Within r2SCAN, silica in No. 152 (α-quartz structure, in tension along [2-1-13], other stresses relaxed) (remark: the indices depend on the axes' setting, which may be turned 180° about c from the usual one) is found to have an energy relative to the unstrained structure at 1% tensile strain of 0.4 meV per atom, an energy relative to the unstrained structure at 2.5% tensile strain of 2.5 meV per atom, an energy relative to the unstrained structure at 5% tensile strain of 9.7 meV per atom, an energy relative to the unstrained structure at 6.2% tensile strain of 14.7 meV per atom, an energy relative to the unstrained structure at 6.6% tensile strain of 16.1 meV per atom and an energy relative to the unstrained structure at 6.9% tensile strain of 17.4 meV per atom. Within a mean-field microkinetic model on rev-vdW-DF2 (worse than guessing on published processes), the thermal ALD cycle Ni(CO)₄ → purge → SiH₄ → purge for NiSi₂ on the Si-terminated (111) surface of NiSi₂ (doses: 10 Pa for 2 s then 100 Pa for 10 s, with 5 s purges) (remark: this model missed its lab check; growth from the precursor alone may be false; the model has no sink for the precursor's carbon, so any that stays limits growth; saturation is unsure, as dense layers rebuild the surface; no growth of NiSi2, with solid SiO2 favoured; that may be false, as this functional puts deposition too far uphill) is found to have a net Ni growth per cycle at 100 °C of 0.00 atoms/nm² and a net Si growth per cycle at 100 °C of 0.00 atoms/nm². Within DD-PBE0 + transition-state theory with r2SCAN prefactors, interstitial H in amorphous In2O3 (remark: a learned potential made the glass; the activation energy is too high, to judge by measurements) is found to have a standard deviation over samples of the activation energy of the defect's diffusivity at charge +1, 100 to 400 °C of 0.09 eV. Within optB88-vdW//rev-vdW-DF2, the reaction SiHF3* → SiF3* + H* on Si-terminated C49-TiSi2(021) (axes a < c < b) (remark: not checked against measurements) is found to have a reaction energy for separately adsorbed reactants and products of -0.70 eV. Mo(C₆H₆)₂ on an initially clean (111) surface of Cu₂O (coverage 0.81 per nm², intact) was studied in r2SCAN+rVV10 (remark: at best metastable, as a reacted form is lower in r2SCAN+rVV10), where its shortest interfacial C-Cu bond, adsorbate C to substrate Cu equals 2.12 Å, its largest Mo-C bond length change upon adsorption equals -0.045 Å and its largest C-C bond length change upon adsorption equals 0.040 Å. An interstitial H atom neighboring an interstitial F atom in m-hafnium oxide (in its lowest form at each charge) was studied in HSE06 (remark: not checked against measurements), where its relaxation volume of the defect with charge 0 equals 4.4 Å3, its slope of the defect formation energy versus biaxial strain in the (001) plane (tensile positive) for charge state 0 equals -1 meV/% and its ∂E_form/∂ε for [100] uniaxial loading with free lateral relaxation, tensile strain positive, charge 0 equals 18 meV/%. Within ωB97X-D3(BJ), gaseous Mo(O)HCl⁺ (quartet, rearranged, cation of: chlorohydridooxomolybdenum) is found to have an interatomic distance d(Mo-O) of 1.786 Å, an interatomic distance d(Mo-H) of 2.650 Å and an interatomic distance d(Mo-Cl) of 2.174 Å. Within r2SCAN, La/F co-substituted polar orthorhombic Hf₀.₅Zr₀.₅O₂, La at 3.12% of the cation sublattice and F at 1.56% of the anion sublattice (stress-free, one quasi-random Zr16Hf15LaO63F cell, single domain, axis 1 the long one and 3 along the polarization as counted from fluorite) (remark: not checked against measurements) is found to have a piezoelectric charge coefficient (d33) of -2.0 pm/V, a piezoelectric charge coefficient (d31) of -4.3 pm/V, a piezoelectric charge coefficient (d32) of -2.1 pm/V, a piezoelectric charge coefficient (d15) of -3.9 pm/V, a piezoelectric charge coefficient (d24) of 7.8 pm/V and a d33,f piezo coefficient of a clamped thin film (c-axis direction) of -3.84 pm/V. Within r2SCAN + transition-state theory with r2SCAN vibrations, Al₂Ca in No. 227 (stoichiometric crystal) (remark: this method missed its lab check on diffusion in compounds; a lower path may exist) is found to have an activation energy for net-transport (non-tracer) diffusion of whole formula units at 300 °C of 2.16 eV, a lg(D/(cm²/s)) for net, non-tracer transport of entire formula units, T = 100 °C of -30.7, a lg(D/(cm²/s)) for net, non-tracer transport of entire formula units, T = 300 °C of -20.5, a lg(D/(cm²/s)) for net, non-tracer transport of entire formula units, T = 400 °C of -17.7, a frequency factor D_0 for net diffusion of complete formula units, not tracer diffusion of 0.03 cm²/s and a formula-unit diffusion activation volume for net mass transport, not tracer diffusion of 1.50 atomic volumes. Within rev-vdW-DF2//r2SCAN+rVV10, Si₂Cl₆ on a Ge(100)-(2×1) slab whose dimer atoms each carry one Cl (coverage 0.78 per nm², intact) (remark: not checked against measurements) is found to have an electronic adsorption energy ΔE_ads, exothermic negative of -0.34 eV. A free-standing wire, 0.86 nm across and running along [10-10], of ruthenium in No. 194 (20 atoms per repeat) was studied in r2SCAN (remark: magnetic here, unlike the bulk, perhaps spuriously), where its mean bond-length relaxation (d_relaxed − d_ideal)/d_ideal from the ideal cut equals -2.2 % and its maximum wire width measured from nucleus to nucleus equals 7.2 Å. the gas-phase dissociative electron attachment e⁻ + Hf(NMe2)3(OEt) → Hf(NMe2)3 + OEt⁻ was studied in ωB97M-V//ωB97X-D3(BJ) (remark: not checked against measurements), where its thermochemical reaction threshold ΔE(0 K) equals 3.74 eV. An O atom (bonded to H and C, and to Ga of the surface; donating an H bond to O) of intact adsorbed EtOH on amorphous InGaZnO₄ bearing 6.9 OH groups per square nanometer (coverage 0.86 per nm²) was studied in PBEsol ΔSCF on r2SCAN+rVV10 geometries (remark: its lab check passed, but had no case like this; one small patch, and a learned potential made the glass; the surface is metastable, as it has a lower form), where its O 1s binding energy (referenced to the vacuum level of the adsorbate-free surface, calibrated to one measured line) equals 537.46 eV and its O 1s chemical shift referenced to the substrate's own O 1s line equals 2.82 eV. Within HISS, a Si dangling bond (backed by two Si and one O) with added OH near the interface of La-doped HfO2/SiO2 on Si(001) (0.4 Å into the Si from interface 4, the lower (001) face of Si against SiO2) (remark: one site in one model; the site was built around H, so may be tight; a lower structure may be missing; not checked against measurements) is found to have a binding energy (positive if bound) relative to a free OH radical, charge 0 before and after of 5.25 eV, a binding energy (positive if bound) relative to a free OH radical (Fermi level at the VBM of Si) of 4.87 eV, a binding energy (positive if bound) relative to a free OH radical (Fermi level at mid-gap of Si) of 5.25 eV and a binding energy (positive if bound) relative to a free OH radical (Fermi level at the CBM of Si) of 5.25 eV. Within r2SCAN + T-matrix and Boltzmann transport, interstitial Al in diamond cubic Si in Fd-3m (charge +1, no free-carrier scattering, 1e20 defects/cm³) (remark: this method missed its lab check on dopants that give free carriers) is found to have a reduction in lattice thermal conductivity at 300 K of 35 % and a thermal resistivity increment ΔW (300 K) of 3.3 m K/kW. the reaction Al(N(CH3)2)(hfac)* → Al(N(CH3)2)* + hfac* on Al-terminated θ-CuAl2(001) (hfac: hexafluoroacetylacetonate) was studied in r2SCAN+rVV10//rev-vdW-DF2 (remark: the same calculation in rev-vdW-DF2 missed its lab check; the barrier may be too low, as DFT didn't follow the whole path; the barrier may be far too high, as the path may not begin at the reactant's lowest pose), where its activation energy from the adsorbed reactant equals 1.25 eV. Interstitial C (Cᵢ) diffusion in titanium in No. 194 (in the fastest direction, within the (001) plane) was studied in r2SCAN + harmonic transition-state theory (remark: this method missed its lab check on diffusivities), where its log₁₀ D (D in m²/s) at 100 °C equals -32.6, its log₁₀ D (D in m²/s) at 400 °C equals -20.7, its log₁₀ D (D in m²/s) at 800 °C equals -15.2, its activation energy for diffusion from the Arrhenius slope at 400 °C equals 1.98 eV and its log10 of the diffusion pre-exponential factor D_0 (m²/s) at 400 °C equals -5.9. Within HSE06 + Boltzmann transport with a constant mean free path, LaRu₂Si₂ in No. 139 (r2SCAN structure) (remark: not checked against measurements) is found to have a three-axis average of the transverse orbital MR at a field-mean free path product of 100 T nm of 0.58 %, a three-axis average of the transverse orbital MR at a field-mean free path product of 1000 T nm of 19 %, an orbital Δρ_∥/ρ_0 averaged over three axes at Bℓ = 100 T·nm of 0.19 % and an orbital Δρ_∥/ρ_0 averaged over three axes at Bℓ = 1000 T·nm of 3.7 %. A Ni-on-Si substitution in disilicon dinitride oxide in No. 36 was studied in HSE06 (remark: this method missed its lab check on levels), where its no-phonon line energy for hole trapping by the defect in charge state -2 equals 3.38 eV, its reorganization energy for hole capture by the q = -2 defect equals 0.91 eV, its avg. phonon energy (h⁺ capture at q = -2) equals 93 meV, its lower-bound estimate of the Huang–Rhys parameter S for hole trapping in charge state -2 equals 9.8, its classical hole capture barrier from the configuration coordinate diagram (initial charge -2) equals 1.67 eV and its luminescence band maximum for radiative capture of a hole by the defect with charge -2 equals 2.47 eV. Within PBE0-D3(BJ)//ωB97X-D3(BJ), an intermediate in the gas-phase ligand metathesis YCl₃ + Al(CH₃)₃ → Y(CH₃)Cl₂ + Al(CH₃)₂Cl (singlet, with both the old and the new bonds) (remark: not checked against measurements) is found to have an enthalpy at 298 K with respect to the infinitely separated reactants of -141.5 kJ mol⁻¹. Within harmonic transition-state theory on rev-vdW-DF2, the reaction SiH3OCH(CH2N(CH3)2)(CH3)* → SiH2OCH(CH2N(CH3)2)(CH3)* + H* on Ni-terminated δ-Ni2Si(100) (axes b < a < c) (remark: this method missed its lab check on barriers; it probably has a faster way to split) is found to have a log10 of the rate constant of the forward reaction in s⁻¹ at 200 °C of 13.0, a log10 of the rate constant of the forward reaction in s⁻¹ at 300 °C of 13.1, a log10 of the rate constant of the forward reaction in s⁻¹ at 400 °C of 13.1, a log10 of the site-normalized backward rate constant in s⁻¹ at unit coverages, 300 °C of 12.2 and a log10 of the reaction probability per incident gas molecule at 300 °C of 0.0. Within r2SCAN, a Ga atom (neighbours O at 1.81, 1.82, 1.85 and 1.89 Å; nearest metal Ga at 2.99 Å; 2.25 Å from the defect) at interstitial H (charge 0; as H on metal; nearest metals In at 2.0 Å, In at 2.2 Å, Ga at 2.3 Å, In at 2.5 Å and In at 3.3 Å) in amorphous oxide with a metal composition of In:Ga:Zn = 4:2:3 (remark: a learned potential made the glass; this method's Ga and In couplings were 30 to 70% too small in two measured radicals; the isotropic part lacks core polarization; this form is never the stable one in HSE06) is found to have a Ga-69 isotropic HFCC of -40.1 MHz, a ⁶⁹Ga hyperfine tensor eigenvalue closest to zero of -38.3 MHz, a principal ⁶⁹Ga hyperfine coupling constant of intermediate magnitude of -40.1 MHz and a ⁶⁹Ga hyperfine tensor eigenvalue of greatest magnitude of -41.9 MHz. oxygen-vacancy–nitrogen complex near the interface of an amorphous HfO₂ film on amorphous InGa₃Zn₂O₈ (0.7 Å into the amorphous InGa3Zn2O8 from interface 1) was studied in r2SCAN (remark: one site in one model; a nearby site is lower; a lower state of another sort isn't counted; a lower structure may be missing; includes a wider rearrangement of the stack; not checked against measurements), where its nitrogen binding energy (positive when bound, relative to the free atom) for a charge-conserving reaction at q = +2 equals 3.18 eV, its binding energy of N relative to a free N atom (positive if bound), Fermi level at the VBM of amorphous InGa₃Zn₂O₈ equals 5.68 eV, its energy gain on capture of a free N atom (positive if bound), Fermi level at the centre of the a-InGa₃Zn₂O₈ gap equals 3.97 eV and its binding energy of N relative to a free N atom (positive if bound), Fermi level at the CBM of amorphous InGa₃Zn₂O₈ equals 3.18 eV. Within RPBE//rev-vdW-DF2, Mo(321) with adsorbed Al(CH₃)Cl (remark: the same calculation in rev-vdW-DF2 missed its lab check; some starts fell apart, so it may be short-lived) is found to have a ΔE_form (ref. Al(s), CH₄(g), HCl(g), H₂(g)) of -1.85 eV.